| Formula | Space group | System | Theory | Remark | Result | experimental value |
|---|---|---|---|---|---|---|
| rock-salt PbSe | Fm-3m | (001) surface, 6.1 Å film | HSE06@PBE | - | calculated band gap 1.60 eV | bulk PbSe (Fm-3m): band gap 0.28 eV (300 K) |
| AsLa₂P₃Pd₄ | #38 | - | LDA | - | average volume per atom 17.3 Å³/atom | - |
| Ge3Si3N8 | P-6 | - | GGA-PBEsol | - | unit-cell edge length a 7.864 Å; unit-cell edge length c 3.006 Å | - |
| AlInO₃ | #155 | - | SCAN | - | calculated band gap 3.13 eV | - |
| Ge₂N₂O | #44 | (110) face, 11.8 Å film | GGA-PBE | - | EA 5.12 eV | - |
| ordered Si₀.₅Ge₀.₅ | #156 | - | GGA-PBE | - | average volume per atom 22.1 Å³/atom | - |
| MgSSeZn | #156 | (112̄0) face, 12.1 Å film | GGA-PBE | - | EA 3.70 eV | - |
| Ba2ZrTiO6 | P4/mmm | - | rSCAN | doubtful: it includes the strain energy of another functional's geometry | formation energy from the elements -3.50 eV per atom | - |
| In₄S₈Sn | #160 | P dopant on a S site (next to 2 In and 1 Sn), 1 in 16 | r²SCAN | - | net spin magnetisation per cell 1 Bohr magnetons; largest on-site spin moment 0.302 Bohr magnetons | - |
| CNb | #194 | (101̄0) face, 8.1 Å film | r²SCAN | - | work function φ 3.56 eV | CNb (Fm-3m): work function 4.02 eV (298 K) |
| MnP-type TeZr | - | (010) face, 9.3 Å film | PET-OMat-S (machine-learned potential) | - | specific surface energy 0.88 J/m2 | - |
| ordered Ga₀.₈Al₀.₂P | #44 | neutral Ga-site vacancy (site 2 of 2), 30-atom cell | HSEsol | doubtful: the moment doesn't fit the electron count, so bands are partly filled on this k-mesh | calculated maximum gap around the Fermi energy 1.359 eV; calculated HOMO-LUMO gap 0.000 eV; net spin magnetisation per cell 2.003 Bohr magnetons; largest on-site spin moment 0.291 Bohr magnetons | - |